Calculated properties

Formula & Symmetry & Theory & Bulk modulus [GPa] \\
\hline
LiNdSe$_{2}$ & R$\bar{3}$m & SevenNet-0 (machine-learned potential) & 39 \\